{"compound": "w-indium mononitride", "system": "C interstitial", "method": "HSE06", "shortest C–N separation, defect charge +4 [angstrom]": 1.23}
{"compound": "gaseous TaO2H⁻", "system": "doublet, anion of: hydridodioxotantalum", "method": "ωB97X-D3(BJ)", "center–ligand internuclear distance R(Ta–O) [angstrom]": 1.762, "distance between the tantalum and hydrogen atoms [angstrom]": 1.858, "θ_H-Ta-O [°]": 111, "bond angle ∠(O–Ta–O) [°]": 112}
{"compound": "Si₂H₆ on Cp-covered NiSi(111) (mixed Ni/Si termination, initially 1.9 Cp ligands per nm²)", "system": "1.54 nm² cell", "method": "optB88-vdW//rev-vdW-DF2", "remark": "the same calculation in rev-vdW-DF2 missed its lab check on clean surfaces", "ΔE_ads (negative for stable adsorption) [eV]": -0.58}
{"compound": "amorphous InGaZnO_x (In/Ga/Zn molar ratio 2/2/1)", "system": "O atom (bonded to 1 In, 2 Ga and 1 Zn at 1.88 to 2.34 Å), defect-free, quenched sample 3", "method": "LAK on r2SCAN geometries", "remark": "such values missed their lab check; a learned potential made the glass", "C_Q (e²qQ/h) of ¹⁷O [MHz]": 3.45}
{"compound": "amorphous InGaZnO4 of low density (5.24 g/cm³)", "system": "Zn atom (bonded to 4 O at 1.94 to 2.00 Å), defect-free, quenched sample 5", "method": "HSE06 on r2SCAN geometries", "remark": "such values missed their lab check; a learned potential made the glass", "C_Q(⁶⁷Zn) [MHz]": -10.5}
{"compound": "amorphous Al₂O₃ surface with OH at an areal density of 7.2 nm⁻²", "system": "surface Al atom (bonded to 3 O, and to N of the adsorbate; 0.7 Å below the adsorbate-free surface's top heavy atom) beside intact adsorbed NH, coverage 0.90 per nm²", "method": "HSE06 ΔSCF on r2SCAN+rVV10 geometries", "remark": "one small patch, and a learned potential made the glass; the surface is metastable, as it has a lower form; at best metastable, as a reacted form is lower; a bond of the surface opens", "Al 2p3/2 chemical shift referenced to the substrate's own Al 2p3/2 line [eV]": 0.08}
{"compound": "MgCp2 adsorbed on a free monolayer of MoS2, with one top S in 16 missing", "system": "coverage 0.72 per nm², intact", "method": "RPBE-D3//r2SCAN+rVV10", "remark": "not checked against measurements", "binding energy to the surface (negative if bound) [eV]": -0.62}
{"compound": "Mg-Hf co-doped wurtzite GaN with 8.33% Mg and 8.33% Hf on the cation sites", "system": "(0001) film at 0% biaxial strain, one quasi-random Ga40Mg4Hf4N48 cell", "method": "LDA", "remark": "not checked against measurements", "longitudinal sound velocity v33^D [km s⁻¹]": 7.27}
{"compound": "clean mixed-dimer InP(001)-(2×4) surface", "system": "reaction As4(g) → As4* (adsorption of a growth species), 2.77 nm² cell", "method": "rev-vdW-DF2//r2SCAN+rVV10", "remark": "not checked against measurements", "E_ads (negative for exothermic adsorption) [eV]": -0.88}
{"compound": "Lu,Ta-codoped polar orthorhombic Hf₀.₅Zr₀.₅O₂ (Pca2₁) with 12.5% Lu and 12.5% Ta on the cation sites", "system": "stress-free, one quasi-random Hf12Zr12Lu4Ta4O64 cell, single domain, axis 1 the long one and 3 along the polarization as counted from fluorite", "method": "PBEsol", "remark": "not checked against measurements", "stiffness matrix element C44 [GPa]": 84, "stiffness matrix element C55 [GPa]": 84, "stiffness matrix element C66 [GPa]": 123}
{"compound": "Ag diffusion within the Σ5 symmetric tilt grain boundary with (310) boundary plane and [001] tilt axis in fcc Au", "method": "PBEsol", "remark": "the same calculation in r2SCAN missed its lab check; may depend on the cell's width", "[13̄0] diffusion activation energy, migration plus any defect formation [eV]": 0.91, "change in diffusion activation energy from bulk to boundary (direction of lowest activation energy) [eV]": -0.48, "minimum Qgb plus segregation energy, relative to lattice diffusion [eV]": -0.50}
{"compound": "a-TiO₂ slab with 4.1 surface OH per nm²", "system": "reaction O-H* + Mo(cht)(CO)3 → O-Mo(CO)3(cht·H)* (Mo(cht)(CO)3 = tricarbonyl(cycloheptatriene)molybdenum), 1.46 nm² cell", "method": "ωB97M-V//r2SCAN+rVV10", "remark": "r2SCAN+rVV10 missed its lab check on barriers; one patch of a glass that a learned potential made", "reaction barrier from the adsorbed state [eV]": 1.12, "apparent barrier (transition state vs. separated reactants) [eV]": 0.02}
{"compound": "neutral Mo atom interacting with a neutral Te atom in vacuum", "system": "lowest electronic state found, relative to the separate atoms", "method": "scalar-relativistic LDA", "remark": "not checked against measurements", "interatomic potential energy U(r) at r = 0.8 Å [eV]": 613.0, "interatomic potential energy U(r) at r = 0.9 Å [eV]": 385.9, "interatomic potential energy U(r) at r = 1 Å [eV]": 252.2, "interatomic potential energy U(r) at r = 1.1 Å [eV]": 166.9, "interatomic potential energy U(r) at r = 1.2 Å [eV]": 110.5, "interatomic potential energy U(r) at r = 1.3 Å [eV]": 73.28}
{"compound": "the aqueous cleavage of the Si-O bond of Si(OH)3-OH by HF", "system": "no further explicit waters, etchant at 1 mol/L, associative path", "method": "ωB97M-V/SMD//B3LYP-D4", "remark": "this method missed its lab check", "ΔG‡ component at 25 °C from the electronic energy in vacuum [kJ mol⁻¹]": 53.5, "implicit-solvent correction to the activation free energy at 25 °C [kJ mol⁻¹]": 0.3, "ΔZPVE term in ΔG‡ (25 °C) [kJ mol⁻¹]": 9.1, "thermal contribution to the activation enthalpy (excluding zero-point energy) at 25 °C [kJ mol⁻¹]": -3.8, "−TΔS contribution to ΔG‡ at 25 °C [kJ mol⁻¹]": 35.2}
{"compound": "fragmentation of surface-bound Al(iPr-amd)I2 into AlI₂ and iPr-amd adsorbates on the (110) face of CoAl (Al/Co-terminated)", "system": "iPr-amd: N,N'-diisopropylacetamidinate", "method": "harmonic transition-state theory on RPBE//rev-vdW-DF2", "remark": "an adsorbate has partly split; only an estimate, as no saddle converged; further bonds break past the saddle", "log10(kf/s⁻¹) at 200 °C": -30.4, "log10(kf/s⁻¹) at 300 °C": -23.2, "log10(kf/s⁻¹) at 400 °C": -18.1}
{"compound": "baddeleyite-type hafnium(IV) oxide", "system": "vanadium on the Hf site, in the growth that favours it most, with chemical potentials relative to the elements of -3.99 eV for V and -7.5 eV for Hf", "method": "r2SCAN with HSE06 band edges", "remark": "not checked against measurements", "formation energy (charge +1, Fermi level at VBM) [eV]": -0.97, "formation energy (charge 0, Fermi level at VBM) [eV]": 0.98, "formation energy (charge -1, Fermi level at VBM) [eV]": 3.64, "formation energy (charge -2, Fermi level at VBM) [eV]": 8.16, "defect formation energy with EF halfway between the VBM and CBM [eV]": 0.80}
{"compound": "H-passivated AlN(0001) (2×2) surface with N adatoms", "system": "reaction SiH4(g) + H* → SiH3* + H2(g) (exchange with a surface group; the molecule's H atom bonds to the surface group's H atom, and the rest of the molecule stays on the surface) at a surface N adatom, 1.00 nm² cell", "method": "transition-state theory on r2SCAN+rVV10", "remark": "not checked against measurements", "log rate (base 10, s⁻¹ per free site) with the gas at 1 Torr as the initial state, at 1100 °C": -5.9, "log rate (base 10, s⁻¹ per free site) with the gas at 1 Torr as the initial state, at 1350 °C": -4.4, "log rate (base 10, s⁻¹ per free site) with the gas at 1 Torr as the initial state, at 1600 °C": -3.3}
{"compound": "3C-SiC", "space_group": "F-43m", "system": "Nb on C's site, in the growth that favours it most, with chemical potentials relative to the elements of -1.08 eV for Nb and -0.33 eV for C", "method": "r2SCAN with HSE06 band edges", "remark": "not converged with the cell's size; an unsure finite-size correction; not checked against measurements", "formation energy (charge +3, Fermi level at VBM) [eV]": 5.70}
{"compound": "Cu self-diffusion along the Σ13 (320)[001] symmetric tilt grain boundary in fcc Cu", "method": "PBEsol", "remark": "the same calculation in r2SCAN missed its lab check; may depend on the cell's width", "Cu vacancy migration energy along [23̄0] [eV]": 0.58, "energy barrier for migration of copper self-interstitials parallel to [23̄0] [eV]": 1.31}
{"compound": "gas-phase reaction Ir(mmp)3 → Ir(mmp)2 + mmp", "system": "mmp: 1-methoxy-2-methyl-2-propoxo", "method": "r2SCAN-D4//PBE0-D3(BJ)", "remark": "not checked against measurements", "bond dissociation enthalpy at 298 K [kJ mol⁻¹]": 205.6}
{"compound": "cubic yttrium sesquioxide", "system": "vacant Y site, charge +1, spin 1, on the Y site with 6 O at a mean 2.28 Å, about C1 symmetry, nucleus: Y with 6 O at 2.23 to 2.32 Å, 2.28 Å from the atom with the most spin", "method": "PBEsol on HSE06 geometries", "remark": "the state is in doubt; the isotropic part lacks core polarization", "isotropic part of the ⁸⁹Y hyperfine tensor [MHz]": 2.31, "⁸⁹Y uniaxial hyperfine constant (A∥ − a_iso)/2 [MHz]": -0.38}
{"compound": "Y adatom on a free-standing 1T-PtSe₂ monolayer containing a single top-layer Se vacancy", "method": "RPBE on r2SCAN+rVV10 geometries", "remark": "the same calculation in r2SCAN+rVV10 missed its lab check; a lower state that displaces an atom of the sheet isn't counted", "depth of the deepest binding site below the free-atom energy (positive if bound) [eV]": 5.41, "energy of the most strongly bound site measured from the adatom state on the pristine sheet [eV]": -1.88}
{"compound": "surface reaction CHCHCHCHC* + O* ⟶ CCHCHCHC* + OH* on the Ir(211) slab", "method": "optB88-vdW//rev-vdW-DF2", "remark": "not checked against measurements", "surface reaction energy ΔE, each adsorbate in its own cell [eV]": 0.08}
{"compound": "tetragonal (P42/nmc) phase of Hf₀.₅Zr₀.₅O₂ doped with Er on 6.25% of cation sites, with 1.56% of the O sites vacant for charge compensation", "system": "clamped to the polar phase's (111) plane at +2% biaxial strain, in its own lowest orientation, one quasi-random Hf15Zr15Er2O63 cell", "method": "PBEsol", "remark": "not checked against measurements; the tetragonal cell is distorted, and is tetragonal only on average; 4f levels left out", "computed bandgap energy (counting any defect levels) [eV]": 3.82}